Within LAK ΔSCF on r2SCAN geometries, an In atom (neighbours O at 2.06, 2.10, 2.18, 2.50 and 2.52 Å; H at 1.79 Å; nearest metal Zn at 3.16 Å; 1.79 Å from the defect) at interstitial H (charge -1; as H on metal; nearest metals In at 1.8 Å, In at 1.9 Å, Zn at 2.6 Å, Ga at 2.8 Å and In at 3.4 Å) in InGaZnO₄ in a low-density amorphous state at 5.24 g/cm³ (remark: not checked against measurements; a learned potential made the glass; usually not the lowest form at this charge; includes a lasting rearrangement of the glass; without the cell's charged background, about 0.2 eV higher per unit of positive charge) is found to have a XPS chemical shift ΔEb of the In 3d level relative to its mean in the defect-free film of 0.06 eV.